Calculated properties

DFT (r2SCAN) predicts that YPt2Zn5 (Immm, no. 71) has an yttrium 4d occupation number per atom of 2.3, an Y 4d-band center vs. EF (occupied states) of -2.51 eV, a platinum 5d occupation number per atom of 9.3, a Pt 5d-band center vs. EF (occupied states) of -3.52 eV, a zinc 3d occupation number per atom of 10 and a Zn 3d-band center vs. EF (occupied states) of -7.43 eV.

DFT (r2SCAN) predicts that Rh5Ir7 (C2/m) has a rhodium 4d occupation number per atom of 8.2, a Rh 4d-band center vs. EF (occupied states) of -3.31 eV, an iridium 5d occupation number per atom of 7.8 and an Ir 5d-band center vs. EF (occupied states) of -3.92 eV.

DFT (r2SCAN) predicts that Sc5Sb2P (Pnma, no. 62) has a scandium 3d occupation number per atom of 2.0, a Sc 3d-band center vs. EF (occupied states) of -1.78 eV, an antimony 5s occupation number per atom of 1.5, a Sb 5s-band center vs. EF (occupied states) of -10.12 eV, an antimony 5p occupation number per atom of 4.0 and a Sb 5p-band center vs. EF (occupied states) of -3.34 eV.

DFT (r2SCAN) gives HfTi2Ru (Immm, no. 71) a hafnium 5d occupation number per atom of 3.1, a Hf 5d-band center vs. EF (occupied states) of -2.19 eV, a titanium 3d occupation number per atom of 2.9, a Ti 3d-band center vs. EF (occupied states) of -1.53 eV, a ruthenium 4d occupation number per atom of 7.4 and a Ru 4d-band center vs. EF (occupied states) of -2.87 eV.

r2SCAN+rVV10 predicts that Tl2CS3 (C2/c, no. 15) has a thallium 6s occupation number per atom of 1.9, a band center ε_6s − E_VBM of occupied Tl states of -4.06 eV, a thallium 6p occupation number per atom of 1.0, a carbon 2p occupation number per atom of 3.1, a sulfur 3p occupation number per atom of 4.3 and a band center ε_3p − E_VBM of occupied S states of -2.57 eV.

DFT (r2SCAN) predicts that CaLa2Ru6P6 (Immm) has a lanthanum 5d occupation number per atom of 2.1, a La 5d-band center vs. EF (occupied states) of -3.13 eV, a lanthanum 4f occupation number per atom of 0.2, a La 4f-band center vs. EF (occupied states) of -1.94 eV, a ruthenium 4d occupation number per atom of 7.4 and a Ru 4d-band center vs. EF (occupied states) of -3.17 eV.

r2SCAN+U+rVV10 predicts that C12H24Ca2CoN6O24 (P-1, no. 2) has a nitrogen 2p occupation number per atom of 2.8, a band center ε_2p − E_VBM of occupied N states of -5.61 eV, a hydrogen 1s occupation number per atom of 0.4 and a band center ε_1s − E_VBM of occupied H states of -7.25 eV.

r2SCAN+rVV10 predicts that C10H11ClCuN4O (P-1, no. 2) has a copper 3d occupation number per atom of 9.3, a band center ε_3d − E_VBM of occupied Cu states of -2.27 eV, a carbon 2p occupation number per atom of 2.8, a band center ε_2p − E_VBM of occupied C states of -5.15 eV, an oxygen 2p occupation number per atom of 4.5 and a band center ε_2p − E_VBM of occupied O states of -5.30 eV.

DFT (r2SCAN) gives Sr2Cu4AsP3 (P-4m2, no. 115) a copper 3d occupation number per atom of 9.7, a Cu 3d-band center vs. EF (occupied states) of -3.23 eV, an arsenic 4s occupation number per atom of 1.8, an As 4s-band center vs. EF (occupied states) of -11.21 eV, an arsenic 4p occupation number per atom of 3.9 and an As 4p-band center vs. EF (occupied states) of -3.81 eV.

DFT (r2SCAN) predicts that Y2CuGa2 (C2/m) has an yttrium 4d occupation number per atom of 2.0, an Y 4d-band center vs. EF (occupied states) of -1.97 eV, a copper 3d occupation number per atom of 9.7, a Cu 3d-band center vs. EF (occupied states) of -3.19 eV, a gallium 4s occupation number per atom of 1.2 and a Ga 4s-band center vs. EF (occupied states) of -6.37 eV.

DFT (r2SCAN) predicts that YIrAl (Pnma, no. 62) has an yttrium 4d occupation number per atom of 2.0, an Y 4d-band center vs. EF (occupied states) of -2.71 eV, an iridium 5d occupation number per atom of 8.2, an Ir 5d-band center vs. EF (occupied states) of -2.73 eV, an aluminum 3p occupation number per atom of 2.1 and an Al 3p-band center vs. EF (occupied states) of -3.21 eV.

r2SCAN+U gives RbAgPuCl5 (C2/c, no. 15) a rubidium 4p occupation number per atom of 6.0, a band center ε_4p − E_VBM of occupied Rb states of -10.03 eV, a silver 4d occupation number per atom of 9.9, a band center ε_4d − E_VBM of occupied Ag states of -1.99 eV, a plutonium 6d occupation number per atom of 1.8 and a plutonium 5f occupation number per atom of 5.2.